DFT results

AlInSe$_{3}$TeZn in P1, no. 1 by r²SCAN+rVV10 → field gradient Vzz (Te) -24.7 ×10²¹ V/m², field gradient's asymmetry (Te) 0.68
Na2AgMgF6 in P21/c by DFT (r2SCAN) → field gradient Vzz (Na) 0.99 ×10²¹ V/m², field gradient's asymmetry (Na) 0.59, quadrupole coupling size (Na) 2.50 MHz, highest NQR line (Na) 1.32 MHz, field gradient Vzz (Ag) -19.2 ×10²¹ V/m², field gradient's asymmetry (Ag) 0.18